First-principles data

Crystal & Space group & Case & Theory & Remark & Energy of substitution [eV] \\
\hline
ordered InTe0.4Se0.4S0.2 & R3m, No. 160 & chlorine replacing sulfur, 1 out of 4 & r2SCAN & doubtful & -0.34 \\